DFT results

Q: What does PET-OMAD-S (machine-learned potential) give for ZnCN2 (space group R-3m, No. 166)?
A: The elastic tensor component C44 is 7.49 GPa and the Poisson's ratio (Voigt–Reuss–Hill average) is 0.389.

Q: What does DFT (PBEsol) give for BaLa2O2 (space group I4/mmm, No. 139)?
A: The lowest optical phonon frequency at Γ (imaginary shown as negative) is 22.04 cm^-1.

Q: What does DFT (PBEsol) give for Ru2Ni6Si3Ge (space group Pm, No. 6) (under biaxial strain of -0.5% in the (100) plane)?
A: The D(E) averaged from about 0.4 eV below to about 0.4 eV above E_F is 0.601 states/eV per atom, the energy relative to the unstrained structure is 0.465 meV atom⁻¹ and the average in-plane stress (tensile positive) is -1.307 GPa.

Q: What does GW (G0W0 from PBEsol) give for ordered WSe0.25Te1.75 (space group Pm, No. 6) (+2.4% strain applied along the [100] axis)?
A: The theoretical bandgap is 0.98 eV.

Task: estimate the LDA (VWN) result for Ge (space group P6/mmm, No. 191).
Answer: D(E) averaged from about 0.2 eV below to about 0.2 eV above E_F 0.408 states/eV per atom and average Fermi velocity 15.05 10⁵ m/s

Task: estimate the DFT (PBEsol) result for ordered Sc2S0.5Se2.5 (space group C2/m, No. 12) (+1.6% strain applied along the [100] axis).
Answer: V/N 22.8 A^3/atom

Q: What does MACE-MPA-0 (machine-learned potential) give for beta-cristobalite-type GeO2 (space group I-42d, No. 122)?
A: The modulus of rigidity (Hill average) is 19.43 GPa, the polycrystalline Young's modulus (Hill) is 46.77 GPa, the elastic tensor component C11 is 63.00 GPa, the elastic tensor component C12 is -9.22 GPa, the elastic tensor component C13 is 20.55 GPa and the elastic tensor component C33 is 51.64 GPa.
As measured, GeO2 (amorphous, vitreous) has a shear modulus of 18.1 GPa (298 K) and a Young's modulus of 43.3 GPa (298 K).

Task: estimate the DFT (r2SCAN) result for LaCuSb2O7Cl (space group P4/mmm).
Answer: a-axis lattice constant 3.879 Å, c-axis lattice parameter 11.76 Å, density ρ 5.572 g/cc, mean nearest-neighbour distance 2.057 Å, shortest La–neighbor distance in the first coordination shell 2.606 Å and maximum distance from La to its first-shell neighbors 2.743 Å

Task: estimate the PET-MAD-S 1.6 (machine-learned potential) result for ScSeF (space group P63mc, No. 186).
Answer: V/N 17.7 A^3/atom

Task: estimate the DFT (r2SCAN) result for La3SO3 (space group R-3).
Answer: a-axis lattice constant 7.008 Å, c-axis lattice parameter 20.76 Å, density ρ 5.604 g/cc and mean nearest-neighbour distance 2.500 Å

Q: What does DFT-LDA give for NaLiRu2O6 (space group C2, No. 5)?
A: The D(E) averaged from about 0.2 eV below to about 0.2 eV above E_F is 0.404 states/eV per atom.

Q: What does DFT (r2SCAN) give for MgZn2HgSe4 (space group Ama2, No. 40)?
A: The E_form is -0.84 eV/atom.